Computed values

## amorphous oxide with a metal composition of In:Ga:Zn = 10:1:1, In atom (bonded to 6 O at 2.14 to 2.36 Å), defect-free, quenched sample 3
r2SCAN with semicore states results
remark: such values missed their lab check, which had only other elements; a learned potential made the glass
quadrupole coupling C_Q of ¹¹⁵In: -180 MHz

## non-crystalline In-Ga oxide of metal composition In:Ga = 1:1, In atom (bonded to 5 O; 3.58 Å from the defect) at interstitial H (charge -1; as a hydroxyl; nearest metals Ga at 2.4 Å, In at 2.6 Å, In at 2.7 Å, Ga at 2.8 Å and Ga at 2.9 Å)
HSE06 on r2SCAN geometries results
remark: such values missed their lab check, which had only other elements; a learned potential made the glass; the structure isn't a minimum in HSE06; metals trap two of the electrons, and in HSE06 such forms are almost never as stable as charge +1; includes a lasting rearrangement of the glass
quadrupole coupling C_Q of ¹¹⁵In: 254 MHz

## amorphous oxide with a metal composition of In:Ga:Zn = 1:1:2, In atom (bonded to 5 O; to 6 O without the defect; 2.52 Å from the defect) at interstitial H (charge +1; as a hydroxyl; nearest metals Zn at 2.3 Å, In at 2.5 Å, Zn at 2.6 Å, In at 2.7 Å and Zn at 3.2 Å)
HSE06 on r2SCAN geometries results
remark: such values missed their lab check, which had only other elements; a learned potential made the glass
quadrupole coupling C_Q of ¹¹⁵In: 258 MHz

## amorphous oxide with a metal composition of In:Ga:Zn = 3:1:1, In atom (bonded to 5 O; 3.06 Å from the defect) at an O vacancy holding one H (charge +1; as H on metal; the missing O was bonded to 2 In and 1 Zn; nearest metals In at 1.8 Å, Zn at 1.9 Å, In at 2.1 Å, In at 3.3 Å and Zn at 3.4 Å)
r2SCAN meta-GGA results
remark: such values missed their lab check, which had only other elements; a learned potential made the glass; includes a lasting rearrangement of the glass; the sign means little, as η is near 1
quadrupole coupling C_Q of ¹¹⁵In: -96 MHz
field-gradient asymmetry η: 0.96

## amorphous oxide with a metal composition of In:Ga:Zn = 1:3:2, In atom (bonded to 5 O at 2.05 to 2.18 Å), defect-free, quenched sample 2
r2SCAN meta-GGA results
remark: such values missed their lab check, which had only other elements; a learned potential made the glass
quadrupole coupling C_Q of ¹¹⁵In: 181 MHz
field-gradient asymmetry η: 0.48

## amorphous form of In<sub>2</sub>O<sub>3</sub>, In atom (neighbours O at 2.05, 2.13, 2.17 and 2.20 Å; H at 1.82 Å; nearest metal In at 3.24 Å; 1.82 Å from the defect) at interstitial H (charge -1; as H on metal; nearest metals In at 1.8 Å, In at 2.0 Å, In at 2.5 Å, In at 3.3 Å and In at 3.7 Å)
LAK on r2SCAN geometries results
remark: such values missed their lab check, which had only other elements; a learned potential made the glass; usually not the lowest form at this charge; the sign means little, as η is near 1
quadrupole coupling C_Q of ¹¹⁵In: -136 MHz
field-gradient asymmetry η: 0.88

## amorphous InGaZnO4 (cooled at 270 K/ps), In atom (bonded to 5 O; to 6 O without the defect; 3.82 Å from the defect) at an O vacancy (charge +2; the missing O was bonded to 2 In and 1 Ga; nearest metals Ga at 2.1 Å, In at 2.4 Å, In at 2.8 Å, Ga at 3.5 Å and In at 3.8 Å)
HSE06 on r2SCAN geometries results
remark: such values missed their lab check, which had only other elements; a learned potential made the glass; includes a lasting rearrangement of the glass
quadrupole coupling C_Q of ¹¹⁵In: 307 MHz

## amorphous oxide with a metal composition of In:Ga:Zn = 2:1:1, In atom (bonded to 5 O at 2.05 to 2.22 Å), defect-free, quenched sample 7
r2SCAN with semicore states results
remark: such values missed their lab check, which had only other elements; a learned potential made the glass
quadrupole coupling C_Q of ¹¹⁵In: -178 MHz

## non-crystalline In-Ga oxide of metal composition In:Ga = 3:1, In atom (bonded to 5 O; to 6 O without the defect; 2.51 Å from the defect) at interstitial H (charge +1; as a hydroxyl; nearest metals Ga at 2.4 Å, In at 2.5 Å, Ga at 2.5 Å, In at 2.6 Å and In at 3.3 Å)
LAK on r2SCAN geometries results
remark: such values missed their lab check, which had only other elements; a learned potential made the glass
quadrupole coupling C_Q of ¹¹⁵In: 167 MHz

## amorphous oxide with a metal composition of In:Ga:Zn = 5:1:6, In atom (bonded to 6 O; 2.77 Å from the defect) at interstitial H (charge -1; as a hydroxyl; nearest metals Zn at 2.3 Å, In at 2.6 Å, In at 2.8 Å, Zn at 2.9 Å and In at 2.9 Å)
LAK on r2SCAN geometries results
remark: such values missed their lab check, which had only other elements; a learned potential made the glass; it may ionize in a larger cell; metals trap two of the electrons, and in HSE06 such forms are almost never as stable as charge +1
quadrupole coupling C_Q of ¹¹⁵In: 237 MHz

## amorphous oxide with a metal composition of In:Ga:Zn = 2:2:1, In atom (bonded to 5 O at 2.11 to 2.30 Å), defect-free, quenched sample 8
HSE06 on r2SCAN geometries results
remark: such values missed their lab check, which had only other elements; a learned potential made the glass
quadrupole coupling C_Q of ¹¹⁵In: 279 MHz

## amorphous oxide with a metal composition of In:Ga:Zn = 3:1:2, In atom (bonded to 5 O at 2.03 to 2.30 Å), defect-free, quenched sample 5
HSE06 on r2SCAN geometries results
remark: such values missed their lab check, which had only other elements; a learned potential made the glass
quadrupole coupling C_Q of ¹¹⁵In: 151 MHz

## amorphous oxide with a metal composition of In:Ga:Zn = 4:1:1, In atom (bonded to 6 O at 2.07 to 2.49 Å), defect-free, quenched sample 4
r2SCAN with semicore states results
remark: such values missed their lab check, which had only other elements; a learned potential made the glass
quadrupole coupling C_Q of ¹¹⁵In: 228 MHz

## amorphous oxide with a metal composition of In:Ga:Zn = 2:1:2, In atom (bonded to 5 O at 2.02 to 2.27 Å), defect-free, quenched sample 3
r2SCAN meta-GGA results
remark: such values missed their lab check, which had only other elements; a learned potential made the glass; the sign means little, as η is near 1
quadrupole coupling C_Q of ¹¹⁵In: -199 MHz
field-gradient asymmetry η: 0.90

## amorphous In-Ga-Zn oxide (In:Ga:Zn = 2:3:1), In atom (bonded to 6 O; 3.54 Å from the defect) at an O vacancy (charge 0; the missing O was bonded to 2 In, 1 Ga and 1 Zn; nearest metals Ga at 1.6 Å, In at 1.7 Å, Zn at 2.1 Å, In at 2.5 Å and In at 3.5 Å)
LAK on r2SCAN geometries results
remark: such values missed their lab check, which had only other elements; a learned potential made the glass
quadrupole coupling C_Q of ¹¹⁵In: 75 MHz

## amorphous oxide with a metal composition of In:Ga:Zn = 1:2:1, In atom (with a share of the trapped electrons; neighbours O at 2.08, 2.17, 2.34 and 2.34 Å; nearest metal In at 2.73 Å; 3.35 Å from the defect) at an O vacancy holding one H (charge -1; as H on metal; the missing O was bonded to 1 Ga and 3 Zn; nearest metals Zn at 1.7 Å, Zn at 1.8 Å, Zn at 2.3 Å, Ga at 2.8 Å and In at 3.5 Å)
r2SCAN meta-GGA results
remark: such values missed their lab check, which had only other elements; a learned potential made the glass; metals trap two of the electrons, and in HSE06 such forms are almost never as stable as charge +1
quadrupole coupling C_Q of ¹¹⁵In: -322 MHz
field-gradient asymmetry η: 0.46

## non-crystalline In-Zn oxide of metal composition In:Zn = 2:1, In atom (bonded to 6 O; 2.95 Å from the defect) at interstitial H (charge -1; as a hydroxyl; nearest metals In at 2.5 Å, Zn at 2.6 Å, In at 2.7 Å, In at 2.9 Å and In at 2.9 Å)
LAK on r2SCAN geometries results
remark: such values missed their lab check, which had only other elements; a learned potential made the glass; it may ionize in a larger cell; metals trap two of the electrons, and in HSE06 such forms are almost never as stable as charge +1; includes a lasting rearrangement of the glass; the sign means little, as η is near 1
quadrupole coupling C_Q of ¹¹⁵In: 150 MHz

## amorphous oxide with a metal composition of In:Ga:Zn = 5:1:3, In atom (bonded to 6 O at 2.13 to 2.32 Å), defect-free, quenched sample 4
LAK on r2SCAN geometries results
remark: such values missed their lab check, which had only other elements; a learned potential made the glass
quadrupole coupling C_Q of ¹¹⁵In: 113 MHz

## amorphous In-Ga-Zn oxide (In:Ga:Zn = 4:2:3), In atom (bonded to 4 O; 3.34 Å from the defect) at an O vacancy (charge +2; the missing O was bonded to 2 In and 2 Zn; nearest metals Zn at 2.3 Å, In at 2.5 Å, Zn at 2.6 Å, In at 3.1 Å and In at 3.3 Å)
LAK on r2SCAN geometries results
remark: such values missed their lab check, which had only other elements; a learned potential made the glass
quadrupole coupling C_Q of ¹¹⁵In: -333 MHz

## non-crystalline In-Zn oxide of metal composition In:Zn = 1:1, In atom (bonded to 4 O; to 6 O without the defect; 2.56 Å from the defect) at an O vacancy (charge +2; the missing O was bonded to 3 In and 1 Zn; nearest metals In at 2.1 Å, Zn at 2.5 Å, In at 2.6 Å, In at 2.6 Å and In at 3.5 Å)
LAK on r2SCAN geometries results
remark: such values missed their lab check, which had only other elements; a learned potential made the glass; includes a lasting rearrangement of the glass
quadrupole coupling C_Q of ¹¹⁵In: -277 MHz